DFT results

PBEsol on HSE06 bands+SOC run on ordered Si0.5Ge0.5 in P-6m2 finished: hole mobility at 300 K (along c) = 2050 cm²/(V s)